HSE06 hybrid DFT predicts that Cr2MoO6 [P42/mnm] has a magnitude of the largest Cr magnetic moment within atomic spheres of 2.41 μB.
As measured, FeTiO3 (ilmenite, R-3) has an ordered moment of 4 μB (for Fe). HSE06 hybrid DFT predicts that FeTiO3 [P1] has a magnitude of the largest Fe magnetic moment within atomic spheres of 3.43 μB.
HSE06 hybrid DFT gives monoclinic Cs2UI4Cl2 [C2/m] a magnitude of the largest U magnetic moment within atomic spheres of 1.88 μB.
HSE06 hybrid DFT gives ZnFeGeO<sub>4</sub> [No. 91] a magnitude of the largest Fe magnetic moment within atomic spheres of 3.49 μB.
HSE06 hybrid DFT predicts that BiCr<sub>2</sub>WO<sub>8</sub> [No. 65] has a magnitude of the largest Cr magnetic moment within atomic spheres of 2.45 μB.
HSE06 hybrid DFT predicts that trigonal rubidium sodium cobalt bromide Rb3NaCo2Br8 [P-3m1] has a magnitude of the largest Co magnetic moment within atomic spheres of 2.59 μB.
HSE06 hybrid DFT predicts that AgRuO<sub>4</sub> [No. 82] has a magnitude of the largest Ru magnetic moment within atomic spheres of 0.38 μB.
HSE06 hybrid DFT predicts that Sr<sub>2</sub>TiNbO<sub>6</sub> [No. 12] has a magnitude of the largest Ti magnetic moment within atomic spheres of 0.31 μB and a magnitude of the largest Nb magnetic moment within atomic spheres of 0.22 μB.
HSE06 hybrid DFT predicts that Ba4Sm2Cu2O9 [P-4n2] (remark: 4f moments left out) has a magnitude of the largest Cu magnetic moment within atomic spheres of 0.66 μB.
HSE06 hybrid DFT predicts that Li<sub>4</sub>FeZrO<sub>6</sub> [No. 5] has a magnitude of the largest Fe magnetic moment within atomic spheres of 3.32 μB.
HSE06 hybrid DFT predicts that CaMn<sub>3</sub>Ga<sub>4</sub>O<sub>12</sub> [No. 204] has a magnitude of the largest Mn magnetic moment within atomic spheres of 3.28 μB.
HSE06 hybrid DFT predicts that K<sub>4</sub>U<sub>3</sub>PuO<sub>12</sub> [No. 229] has a magnitude of the largest Pu magnetic moment within atomic spheres of 2.90 μB and a magnitude of the largest U magnetic moment within atomic spheres of 0.91 μB.
HSE06 hybrid DFT gives BaCa<sub>2</sub>AgF<sub>8</sub> [No. 2] a magnitude of the largest Ag magnetic moment within atomic spheres of 0.62 μB.
HSE06 hybrid DFT gives K3Na2AgF9 [C2/m] a magnitude of the largest Ag magnetic moment within atomic spheres of 0.42 μB and a magnitude of the largest F magnetic moment within atomic spheres of 0.16 μB.
HSE06 hybrid DFT predicts that TlAgCu<sub>2</sub>F<sub>8</sub> [No. 97] has a magnitude of the largest Cu magnetic moment within atomic spheres of 0.81 μB.
HSE06 hybrid DFT predicts that alpha-CrPO4-type SrCo<sub>2</sub>Fe(PO<sub>4</sub>)<sub>3</sub> has a magnitude of the largest Fe magnetic moment within atomic spheres of 4.08 μB and a magnitude of the largest Co magnetic moment within atomic spheres of 2.64 μB.